LDA run on Al2LaO6Y in #123 finished: a = 3.691 angstrom, lattice constant c = 7.377 angstrom, ρ_calc = 6.244 g/cm³, average nearest-neighbor distance = 1.987 angstrom